Q: What does Meep, on r2SCAN with the gap of HSE06 give for tetragonal Sc3HfRh4SbTe3 in P-42m (gap: HSE06, wavelength: 375, period: 100, width: 30, height: 150)?
A: The wire-grid polarizer extinction ratio at 375 nm is 42.7 dB and the wire-grid transmittance T at λ = 375 nm is 62 %.